DFT results

Task: estimate the r2SCAN result for monoclinic Ag5Ca4Si3 (Cm, monoclinic).
Answer: E_form -0.4 eV/atom

Task: estimate the r²SCAN+rVV10 result for monoclinic BiAsSe3 (P21/m, monoclinic).
Answer: E_form -0.2 eV/atom

Q: What does r2SCAN give for cubic ordered Ba0.25Sr0.75Au (Im-3m, cubic)?
A: The E_form is -0.8 eV/atom.

Task: estimate the r2SCAN result for trigonal Sn2Zn2Au4Ca3 (P-3m1, trigonal).
Answer: E_form -0.6 eV/atom